First-principles data

Within r2SCAN+rVV10, a 5-layer stack of WS2 in AbA BcB AbA BaB AcA stacking (sites lettered from the bottom, anions in capitals) (remark: not checked against measurements) is found to have a mean electrostatic potential at layer 5's atoms minus layer 4's (from the bottom) of -60.5 mV and an electron transfer upward from layer 4 to layer 5 of 1.71 ×10¹² cm⁻².
Within r2SCAN+rVV10, a 5-layer stack of BN in Ab Ca Bc Ab Ba stacking (site letters run upward through the stack, cations lowercase and anions uppercase) (remark: not checked against measurements) is found to have a mean electrostatic potential at layer 5's atoms minus layer 4's (from the bottom) of -26.9 mV and an electron transfer upward from layer 4 to layer 5 of 0.14 ×10¹² cm⁻².
a 5-layer stack of MoS2 in AbA CaC BcB AbA BaB stacking (site letters run upward through the stack, cations lowercase and anions uppercase) was studied in r2SCAN+rVV10 (remark: not checked against measurements), where its mean electrostatic potential at layer 5's atoms minus layer 4's (from the bottom) equals -7.7 mV and its electron transfer upward from layer 4 to layer 5 equals 0.10 ×10¹² cm⁻².